Simulation summary

Formula & Space group & System & Theory & Result \\
\hline
monoclinic Pb$_{3}$ZrTi$_{2}$O$_{9}$ & #6 & +0.8% uniaxial strain along [001] & DFT-PBEsol & longest center-to-vertex distance in the Ti coordination polyhedron 2.263 Å; mean strain normal to the load axis -0.198 % \\
Ti2HfCN2 & Immm & at 16 GPa & DFT-PBE & longest center-to-vertex distance in the Ti coordination polyhedron 2.175 Å; change in cell volume -5.402 % \\
Ti2IrPtSi4 & Pm & +1.5% biaxial strain in the (100) plane & DFT (LDA) & longest center-to-vertex distance in the Ti coordination polyhedron 3.123 Å; strain component in the direction normal to (100) -1.306 % \\
monoclinic Ti$_{3}$VSi$_{4}$ & #6 & at 20 GPa & DFT-PBEsol & longest center-to-vertex distance in the Ti coordination polyhedron 2.637 Å; change in cell volume -9.592 % \\
orthorhombic HfZr$_{2}$TiN$_{4}$ & #44 & +0.75% biaxial strain in the (001) plane & DFT-PBE & longest center-to-vertex distance in the Ti coordination polyhedron 2.233 Å; strain component in the direction normal to (001) -0.400 % \\
TiSi2O6 & C2 & +1.6% uniaxial strain along [010] & DFT-PBEsol & longest center-to-vertex distance in the Ti coordination polyhedron 1.806 Å \\
monoclinic HfTi$_{3}$Si$_{2}$Ge$_{2}$ & #6 & -1% uniaxial strain along [100] & DFT-PBEsol & longest center-to-vertex distance in the Ti coordination polyhedron 2.909 Å; mean strain normal to the load axis 0.254 % \\
monoclinic HfTi$_{3}$Si$_{3}$Ge & #6 & +3.6% biaxial strain in the (010) plane & DFT-PBE & longest center-to-vertex distance in the Ti coordination polyhedron 2.980 Å; strain component in the direction normal to (010) -2.725 % \\
monoclinic BaSrTi$_{2}$O$_{6}$ & #8 & -1.5% uniaxial strain along [010] & DFT-PBEsol & longest center-to-vertex distance in the Ti coordination polyhedron 2.151 Å; mean strain normal to the load axis 0.616 % \\
monoclinic Ti$_{3}$Mo$_{5}$CN$_{7}$ & #8 & +3.6% biaxial strain in the (010) plane & DFT-PBE & longest center-to-vertex distance in the Ti coordination polyhedron 2.251 Å; strain component in the direction normal to (010) -2.211 % \\
monoclinic HfTiNb$_{2}$N$_{4}$ & #10 & +1% uniaxial strain along [001] & DFT-PBEsol & longest center-to-vertex distance in the Ti coordination polyhedron 2.145 Å; mean strain normal to the load axis -0.295 % \\
orthorhombic Ba$_{2}$ZrTiO$_{6}$ & #38 & +1% uniaxial strain along [100] & DFT-PBE & longest center-to-vertex distance in the Ti coordination polyhedron 1.992 Å; mean strain normal to the load axis -0.314 % \\